First-principles data

Within DFT-r2SCAN, the (112) surface of Th2CoGe2 [C2/m] is found to have a surface energy of 1.2 J/m².

The (100) surface of MnGa4Al [I4/mcm] was studied in DFT-r2SCAN, where its surface energy equals 1.1 J/m².

The (0001) surface of Ag4Ru4O13 [R-3m] was studied in DFT-r2SCAN, where its surface energy equals 0.9 J/m².

The (11-1) surface of B-niobia was studied in DFT-r2SCAN, where its surface energy equals 0.9 J/m².

Within DFT-r2SCAN, the (001) surface of OsAsP [Pmn21] is found to have a surface energy of 1.8 J/m².

Within DFT-r2SCAN, the (015) surface of Zr2GaSi3 [Amm2] is found to have a surface energy of 1.5 J/m².

Within DFT-r2SCAN, the (0001) surface of ordered Ge0.125Si0.875 [R-3m] is found to have a surface energy of 1.4 J/m².

The (010) surface of K2Sr14Ge3Te9 [P2] was studied in r2SCAN+rVV10 (remark: may be polar), where its surface energy equals 0.5 J/m².